DFT results

formula; space group; method; theoretical minimum direct band gap (G0W0+SOC) [eV]; theoretical energy difference between the lowest direct and fundamental quasiparticle gaps (G₀W₀ including spin–orbit coupling) [eV]
BeB2C4; Cm; G0W0 from r2SCAN; 1.28; 0.77